First-principles data

When a lanthanum atom occupying a calcium lattice site in Ca2TiO4 in Pnma (4c site (0.22, 0.25, 0.49), most favorable growth conditions for this defect) is calculated with r2SCAN with HSE06 band edges (remark: further charges may be stable), the formation energy with Fermi level at valence band top (charge 0) is 0.71 eV.

We ran r²SCAN on gold-197 Mössbauer spectra of BaPd2AuP in P4/nmm and found that its quadrupole splitting (Au) is -3.12 mm/s, its field gradient Vzz (Au) is -29.4 ×10²¹ V/m² and its field gradient's asymmetry (Au) is 0.00.

When valence-band holes in Li4Ba3Sn8 in C2/m is calculated with HSE06 + SOC, the Seebeck coefficient at 300 K (doping 1e+20 per cm³) is -34 μV/K.

We ran r2SCAN+rVV10 on Si(100) with a Ge(100) overlayer, coincidence cell 2 and found that its work of separation is 2.92 J/m² and its interface dipole is -0.13 eV.

When NbN on a GaN(0001) substrate is calculated with r²SCAN, the interface energy is 0.33 J/m².

When a bismuth atom occupying a hafnium lattice site in monoclinic hafnium oxide in P21/c is calculated with r2SCAN with HSE06 band edges (remark: further charges may be stable), the transition level above valence band (+1/-1) is 2.03 eV and the transition level below conduction band (+1/-1) is 3.66 eV.

When MnNiP2 in Pmc21 is calculated with r2SCAN + SOC, the orbital moments (spins along a, Mn) is 0.008 μB and the orbital moments (spins along b, Mn) is 0.009 μB.

We ran r2SCAN+rVV10 and r2SCAN on CdZn4Te4S in Imm2 and found that its hole polaron mass is 0.39 m_e.

When LaPdCu4 in P-6m2 is calculated with r²SCAN, the lowest plasmon is 22.40 eV and the width of hyperbolic range is 0.00 eV.

When Y2CoRhAl in Imm2 is calculated with r²SCAN (remark: The state that began with all its spins parallel has lost its moments, and lies 25 meV per spin above this order in r2SCAN, which is far less than parallel spins do in the model. So its spins don't follow the model, and none of these values can be relied on), the mean spins by Hirshfeld partitioning (Co) is 0.95 μB.

When Zr5AuIn4 in P4/mmm is calculated with r²SCAN, the field gradient Vzz (Au) is -18.4 ×10²¹ V/m², the field gradient's asymmetry (Au) is 0.00, the quadrupole coupling size (Au) is 244 MHz and the highest NQR line (Au) is 122 MHz.

We ran r2SCAN + SOC on Y6VBi2 in P-62m and found that its orbital moments (spins along c, Bi) is 0.007 μB and its orbital moments (spins along a, Bi) is 0.009 μB.

We ran r²SCAN on Eu3Y(PO4)4 in Cm and found that its mean Bader charge (Eu) is 2.22 e, its mean Bader charge (Y) is 2.35 e, its mean Bader charge (P) is 3.88 e and its mean Bader charge (O) is -1.53 e.

When a tungsten antisite on the zirconium site in Fr2ZrW3O12 in C2 (Δμ at the growth limit of lowest defect ΔH_f) is calculated with r2SCAN with HSE06 band edges (remark: further charges may be stable), the formation energy with Fermi level at valence band top (charge +2) is -7.56 eV.

We ran r2SCAN + SOC on AgBi2RuO6 in R3 and found that its orbital moments (spins along [−0.46 1 −0.22], Ag) is 0.002 μB, its orbital moments (spins along [−0.46 1 −0.22], Ru) is -0.021 μB, its orbital moments (spins along [1 0.91 0.13], Ag) is 0.003 μB and its orbital moments (spins along [1 0.91 0.13], Ru) is -0.021 μB.

We ran r²SCAN on KCr4VSe8 in P-1 and found that its other spins edge below the valence band top is 0.36 eV and its other spins edge above the conduction band bottom is 0.55 eV.